With r²SCAN+rVV10, we obtain for the reaction C4H11O2Si* + H2 → C4H12O2Si + H* at a full inhibitor layer of butyltrihydroxysilane (bound by Si(nBu)(OH)3 + H* → SiC4H11O2* + H2O; 2.8 per nm²) on amorphous SiO2 with 4.1 OH per nm² (1.45 nm² cell) (remark: one patch of a glass that a learned potential made; the slab has a lower form) a Si–H separation at the saddle point for the bond that forms of 1.67 Å, a H–O separation at the saddle point for the bond that forms of 1.09 Å, an interatomic H–H distance at the TS for a bond that breaks of 1.18 Å, a dTS(Si–O) of the bond cleaved in the reaction of 1.97 Å, a lower bound on ν_imag of the transition state of 767 1/cm and a zero-point energy difference between the transition state and the separated reactants of 0.12 eV.